First-principles data

YHBrI, neutral vacancy on the Br sublattice (VBr) in a sheet, cell size N_atoms = 36 by DFT (PBEsol) (remark: doubtful) => ionization energy 4.02 eV
ZrSe2Cl2 (C2/m), sheet, 1 layer by HSE06+D3 => ionization energy 6.50 eV
ordered MoSSe0.5Te0.5, P dopant on a Se site (PSe) in a sheet, 1 in every 6 substituted by HSE06 hybrid DFT (remark: doubtful) => ionization energy 5.40 eV
CsTaSBr4 (C2), (100) facet, d_slab = 16.9 Å by DFT (PBEsol) => ionization energy 6.55 eV
ZrBrCl (P2_1/m), freestanding sheet, 1L by r2SCAN+D3(BJ) => ionization energy 4.64 eV
ordered MgS0.5Te0.5 (R3m), (11-20) facet, d_slab = 10.6 Å by PBEsol+SOC => ionization energy 5.41 eV
ordered Mg0.2Cd0.8Se (Cm), (010) facet, d_slab = 6.4 Å by vdW-DF-cx => ionization energy 5.74 eV
La2CoAlO6 (R-3), (11-20) surface, 10.7 Å film by DFT (PBEsol) => ionization energy 5.04 eV
CsMoO3 (P2_1/m), (001) facet, d_slab = 14.2 Å by DFT (PBEsol) => ionization energy 2.87 eV
BaSrCdPBi (Cmc21), (110) surface, 13.3 Å film by rMS-RPBEl => ionization energy 2.51 eV
KHBr2 (I4/mcm), (100) surface, 7.3 Å film by r2SCAN meta-GGA => ionization energy 7.27 eV
K2CdSbH (P2_1/m), (100) facet, d_slab = 7.1 Å by HSE06 hybrid DFT => ionization energy 2.18 eV